{"formula": "Cs4CeTh3S8", "sg": "R-3m, rhombohedral", "xc": "r²SCAN+rVV10", "formation energy [eV/atom]": -1.98}
{"formula": "La2Zn5Ge3", "sg": "Ibam, orthorhombic", "xc": "r²SCAN", "formation energy [eV/atom]": -0.54}
{"formula": "Ba9Ta2(N3)N9", "sg": "P-1, triclinic", "xc": "r²SCAN", "formation energy [eV/atom]": -0.96}
{"formula": "Ba7H12F2", "sg": "P-6, hexagonal", "xc": "r²SCAN", "formation energy [eV/atom]": -1.09}